Q: What does r2SCAN+rVV10 with HSE06 band edges give for a vacancy on the Se sublattice (V_{Se}) in Cd2SeS [No. 156] (remark: further charges may be stable)?
A: The transition level ε(0/+2) measured from the VBM is 0.74 eV and the transition level ε(0/+2) measured down from the CBM is 0.99 eV.

Q: What does DD-RSH-CAM give for interstitial Ge (Ge_{i}) in K2NiF4-type Ca2GeO4?
A: The transition level ε(-2/-1) measured from the VBM is 5.10 eV and the transition level ε(-2/-1) measured down from the CBM is 1.54 eV.